First-principles data

Crystal, Space group, System, Functional, Remark, Result
In6AsSb5, No. 8, -, DFT (PBEsol), doubtful: it includes the strain energy of another functional's geometry, heat of formation -0.09 eV atom⁻¹
Bi2InSbTe6, -, "S substituting for Te (site 2 of 6) in a sheet, 1 in 12", DFT (PBE), doubtful, IP 5.08 eV